crystal, space group, case, theory, electron affinity χ [eV], experiment
pseudowollastonite (calcium metasilicate), C2/c, "(112) facet, top layer O (out of SiO₄), then Ca (out of CaSi), O, a half layer of Ca₂Si₂O₄, O, O, Si (out of CaSi), CaO₂, SiO₃ (out of SiO₄) and Ca₂SiO₂, from the bulk band edges", HSE06, 1.74, -
KSi₂P₃, C2/c, "(111̄) facet, top layer Si, then 2 P and 2 P, from the bulk band edges", r2SCAN, 3.82, -
ZnF2, Pbcn, "(011) surface, ending in F over Zn, from the bulk band edges", r2SCAN, 4.08, -
Ca₃C₃Cl₂, Cmcm, "(010) facet, top layer a half layer of Cl, then Cl, from the bulk band edges", r2SCAN, 3.25, -
Ag₂Cu(NO₃)₄, P1̄, "(011) facet, top layer 2 O, then O, from the bulk band edges", r2SCAN, 5.29, -
Sr₄ZrTi₃O₁₂ (strontium zirconium titanium oxide), P4/mmm, "(100) facet, top layer ZrTi₃O₈, then Sr₄O₄, from the bulk band edges", r2SCAN, 4.24, -
BaBi₂O₆ (barium bismuth oxide), Fddd, "(111) facet, top layer O, then O, Ba and O, from the bulk band edges", HSE06, 5.51, -
InAl2P3, Cc, "(101) surface, ending in P over InAl2P, from the bulk band edges", r2SCAN, 3.81, -
La3FeInS7, P63, "(10-10) surface, ending in half a plane of Fe over S, S, S, La, LaS, InS, La, S, S, S, S, La, InS, LaS, La, S, S, S, 2 Fe and S, from the bulk band edges", r2SCAN, 4.14, -
Sr₆HfO₈ (strontium hafnium oxide), Fm3̄m, "(210) facet, top layer O, then 2 Sr (out of Sr₄O₂) and O, from the bulk band edges", r2SCAN, -0.02, -
pekovite (SrSi₂B₂O₈), -, "(100) facet, top layer O (out of 3 O), then 2 B, 2 O (out of 3 O), 2 O, Sr, 2 O, 2 Si, O, O, 2 Si, 2 O, Sr, 2 O and 3 O, from the bulk band edges", r2SCAN, 0.79, -
sodium copper trifluoride, P2₁/c, "(001) facet, top layer Na, then F, from the bulk band edges", HSE06, 2.80, -
LaNiSb (lanthanum nickel antimonide), F4̄3m, "(110) facet, top layer LaNiSb, then LaNiSb, from the bulk band edges", r2SCAN, 2.81, -
Ba₂InSbSe₅, Cmc2₁, "(100) facet, top layer Ba₂InSbSe₅, then Ba₂InSbSe₅, from the bulk band edges", r2SCAN+rVV10, 3.48, -
Bi₄Sb₂S₉, C2/c, "(112̄) facet, top layer 3 S, then 3 S and Bi₄Sb₂, from the bulk band edges", r2SCAN+rVV10, 3.83, -
Rb4P21I, Cmcm, "(010) surface, ending in half a plane of Rb over P, from the bulk band edges", r2SCAN+rVV10, 2.91, -
TlI-type tin monosulfide, -, "(131) facet, top layer Sn, then S, from the bulk band edges", r2SCAN+rVV10, 4.16, "SnS (Pnma): electron affinity = 3.65 eV (single crystal, 300 K, XPS and IPES)"
wurtz-stannite Li₂CdSiS₄, -, "(120) facet, top layer Li, then S, Cd, a half layer of S and S, from the bulk band edges", r2SCAN, 2.91, -
Cu2HgSiTe2Se2, C2, "(001) surface, ending in half a plane of Hg over Te, from the bulk band edges", r2SCAN+rVV10, 4.41, -
mercuric fluoride, Fm3̄m, "(331) facet, top layer F, then Hg, from the bulk band edges", r2SCAN, 6.40, -
C4H4CdN4O6, P21/c, "(100) surface, ending in half a plane of O over N, O, O, O, H, H, half a plane of O and H, from the bulk band edges", r2SCAN+rVV10, 4.82, -
ferrous pyrophosphate, P1̄, "(010) facet, top layer 2 O, then Fe, from the bulk band edges", HSE06, 1.68, -
Sn₃GeO₈, Immm, "(001) facet, top layer 2 O, then Sn₃GeO₄, from the bulk band edges", HSE06, 6.02, -
lithium ytterbium oxide, I4₁/amd, "(103) facet, top layer Li, then O and O, from the bulk band edges", r2SCAN, 4.08, -